rev-vdW-DF2//r2SCAN+rVV10 run on diamond(100)-(2×1), with one H on each dimer atom, after replacing 4.0 H per nm² by Br, reaction H(surface) + HBr(g) → Br(surface) + H2(g), periodic surface cell, 1.01 nm² in area (remark: r2SCAN+rVV10 missed its lab check on metals) finished: mean reaction energy between zero coverage and this coverage = 0.51 eV, incremental reaction energy, averaged from 1.0 per nm² up to this coverage = 0.52 eV
RPBE//r2SCAN+rVV10 run on OH/H₂O-terminated GaN(0001) (3:1, one ligand on every top Ga) after HCl adsorption at 1.9 nm⁻², reaction HCl(g) → HCl(surface, split or whole), periodic surface cell, 1.05 nm² in area (remark: not checked against measurements; a rebuilt layer, which a real surface needn't reach; the polar slab has an unscreened field; the starting surface has a lower form) finished: mean reaction energy between zero coverage and this coverage = -1.57 eV, incremental reaction energy, averaged from 1.0 per nm² up to this coverage = -2.26 eV
r2SCAN+rVV10 run on Si–Co–Si-terminated CoSi₂(111) dosed from the pristine state to 0.9 adsorbed O per nm², reaction H2O(g) → O(surface) + H2(g), periodic surface cell, 1.10 nm² in area (remark: not checked against measurements) finished: mean reaction energy between zero coverage and this coverage = -0.23 eV
rev-vdW-DF2//r2SCAN+rVV10 run on bare Au(100) following iodine adsorption, 11.9 × 10¹⁴ cm⁻² I added, reaction 1/2 I2(g) → I(surface), periodic surface cell, 1.34 nm² in area (remark: r2SCAN+rVV10 missed its lab check; a lower structure may exist; a rebuilt layer, which a real surface needn't reach) finished: mean reaction energy between zero coverage and this coverage = -0.75 eV, incremental reaction energy, averaged from 8.9 per nm² up to this coverage = -0.47 eV
RPBE//r2SCAN+rVV10 run on initially bare rutile TiO2(110), after replacing 5.2 O per nm² by S, reaction O(surface) + 1/2 S2(g) → S(surface) + 1/2 O2(g), 1.15 nm² cell (remark: not checked against measurements; sensitive to the slab's thickness) finished: mean reaction energy between zero coverage and this coverage = 2.45 eV
RPBE//r2SCAN+rVV10 run on cubic-phase TaN (100) surface, bare before adsorption, with 2.6 × 10¹⁴ H atoms/cm² adsorbed, reaction H(g) → H(surface), periodic surface cell, 0.77 nm² in area (remark: not checked against measurements; r2SCAN+rVV10's magnetism here may be an artefact; the starting surface has a lower form) finished: mean reaction energy between zero coverage and this coverage = -2.52 eV
r2SCAN+rVV10 run on hydroxylated bixbyite Y2O3(111), with 3.1 bridging OH per nm², after replacing 3.1 OH per nm² by Br, reaction OH(surface) + HBr(g) → Br(surface) + H2O(g), 1.94 nm² cell (remark: not checked against measurements) finished: mean reaction energy between zero coverage and this coverage = -0.77 eV, incremental reaction energy, averaged from 2.1 per nm² up to this coverage = -0.26 eV
rev-vdW-DF2//r2SCAN+rVV10 run on NbN(100), initially unterminated, after 5.2 N/nm² were exchanged for 3 F each, reaction N(surface) + 3/2 F2(g) → 3 F(surface) + 1/2 N2(g), periodic surface cell, 0.78 nm² in area (remark: not checked against measurements; a rebuilt layer, which a real surface needn't reach; the slab may be too thin) finished: mean reaction energy between zero coverage and this coverage = -9.92 eV
HSE06//r2SCAN+rVV10 run on initially clean TiO₂-terminated tetragonal SrTiO₃(001) slab with 2.5 HBr per square nanometre adsorbed, reaction HBr(g) → HBr(surface, split or whole), periodic surface cell, 1.21 nm² in area (remark: not checked against measurements; a rebuilt layer, which a real surface needn't reach) finished: mean reaction energy between zero coverage and this coverage = -1.67 eV, incremental reaction energy, averaged from 0.8 per nm² up to this coverage = -1.61 eV
HSE06//r2SCAN+rVV10 run on clean p(2×2)-reconstructed Ge(100) surface with asymmetric (buckled) dimers after uptake of 4.7 I atoms/nm², reaction I(g) → I(surface), periodic surface cell, 1.28 nm² in area (remark: r2SCAN+rVV10 missed its lab check on metals) finished: mean reaction energy between zero coverage and this coverage = -2.44 eV
r2SCAN+rVV10 run on F-bearing a-HfO₂ in a rearranged geometry after 1:2 exchange of O for F at 2.5 O sites/nm², reaction O(surface) + 2 HF(g) → 2 F(surface) + H2O(g), periodic surface cell, 1.20 nm² in area (remark: not checked against measurements; a rebuilt layer, which a real surface needn't reach; one patch of a glass that a learned potential made; the slab may be too thin) finished: incremental reaction energy, averaged from 1.7 per nm² up to this coverage = -1.45 eV
RPBE//r2SCAN+rVV10 run on Br-covered Si(111) at 5.2 Br atoms/nm², starting from the clean (2×2) reconstruction with adatoms and rest atoms, reaction 1/2 Br2(g) → Br(surface), periodic surface cell, 1.53 nm² in area (remark: r2SCAN+rVV10 missed its lab check on metals; a rebuilt layer, which a real surface needn't reach) finished: mean reaction energy between zero coverage and this coverage = -1.88 eV, incremental reaction energy, averaged from 3.9 per nm² up to this coverage = -1.53 eV